Simulation summary

Mo(110) bearing 0.9 terrace Cl per nm², etch step *MoOCl2 + *Cl → MoOCl3(g) (the Mo is an adatom, and takes Cl from the terrace), periodic surface cell, 1.12 nm² in area by rev-vdW-DF2//r2SCAN+rVV10 (remark: not checked against measurements; a structure isn't fully relaxed) -> reaction energy to the adsorbed product in its lowest form found 0.55 eV
CCHCHO* + O* -> CCHCO* + OH* on Cu (111) by r2SCAN+rVV10//rev-vdW-DF2 (remark: not checked against measurements) -> reaction energy with each species adsorbed separately 0.32 eV
clean NiSi(010) (Pnma setting, b the shortest axis), etch step XeF2(g) → 2 F (each on 1 Si) + Xe (on 1 Ni) (XeF2 breaking its Xe-F bond), periodic surface cell, 1.13 nm² in area by RPBE//r2SCAN+rVV10 (remark: not checked against measurements; the surface is metastable, as it has a lower form) -> energy of the product relative to the separated reactants -6.80 eV
the reaction CH3C(C)CH2* → CH3C(C)CH* + H* on Ir(111) by rev-vdW-DF2 (remark: not checked against measurements) -> reaction energy with each species adsorbed separately 0.07 eV
amorphous SiO2 with 4.1 OH per nm², reaction [C5H9O2]* + HfCp(NMe2)3 → NMe2* + [C5H9O2]Hf(C5H5)(NMe2)2 (HfCp(NMe2)3 = (cyclopentadienyl)tris(dimethylamido)hafnium) at a full inhibitor layer of pivalic acid (bound by tBuCOOH + OH* → C5H9O2* + H2O; 2.8 per nm²), less one molecule per cell,, 1.45 nm² cell by ωB97M-V//r2SCAN+rVV10 (remark: not checked against measurements; one patch of a glass that a learned potential made; the slab has a lower form) -> reaction energy to the adsorbed products, relative to the separated reactants -1.87 eV, reaction energy from the separated reactants to the separated products -0.60 eV
clean (0001) facet of Co, reaction Ru(C6H6)(chd) → Ru(chd)* + C6H6* (Ru(C6H6)(chd) = (benzene)(1,3-cyclohexadiene)ruthenium), 0.84 nm² of surface per supercell by r2SCAN+rVV10 (remark: not checked against measurements) -> energy change from isolated reactants to adsorbed products, surface annealed -2.65 eV
clean (0001) facet of Ru, reaction HfCpCl3 → C5H4Cl3Hf* + H* (by C-H scission; HfCpCl3 = trichloro(cyclopentadienyl)hafnium), 1.01 nm² of surface per supercell by RPBE//r2SCAN+rVV10 (remark: not checked against measurements) -> energy change from isolated reactants to adsorbed products, surface annealed 0.05 eV
the reaction H2O* → OH* + H* on N/Ti-terminated TiN(100) by r2SCAN+rVV10//rev-vdW-DF2 (remark: not checked against measurements) -> reaction energy with each species adsorbed separately -0.32 eV
amorphous TiO2 with 4.1 OH per nm², reaction HfCp(OMe)3 → Hf(C5H5)(OMe)2* + OMe* (HfCp(OMe)3 = (cyclopentadienyl)trimethoxohafnium), 1.46 nm² cell by HSE06-D3(BJ)//r2SCAN+rVV10 (remark: not checked against measurements; one patch of a glass that a learned potential made) -> reaction energy to the adsorbed products, relative to the separated reactants -1.72 eV
reaction Hf(CH3)2(Cp)* → Hf(CH3)(Cp)* + CH3* on Si-terminated HfSi(210) (axes b < c < a) by RPBE//rev-vdW-DF2 (remark: this method puts whole depositions too far uphill) -> reaction energy with each species adsorbed separately 0.38 eV
a-Si₃N₄ with 4.3 NH₂/nm² and 4.3 NH/nm², reaction [C2H3O2]* + HfCpCl3 → Cl* + [C2H3O2]Hf(C5H5)Cl2 (HfCpCl3 = trichloro(cyclopentadienyl)hafnium) at a full inhibitor layer of acetic acid (bound by AcOH + NH2* → C2H3O2* + NH3; 4.3 per nm²), 1.16 nm² of surface per supercell by rev-vdW-DF2//r2SCAN+rVV10 (remark: not checked against measurements; its edge-sharing tetrahedra may be unusually reactive; one patch of a glass that a learned potential made; the slab has a lower form) -> reaction energy from the separated reactants to the separated products 0.21 eV
TiSi(210) surface reaction CH₃CH₂CH* → CH₃CH₂C* + H* (Si-terminated slab, cell edges b < c < a) by rev-vdW-DF2 (remark: not checked against measurements) -> reaction energy with each species adsorbed separately 0.40 eV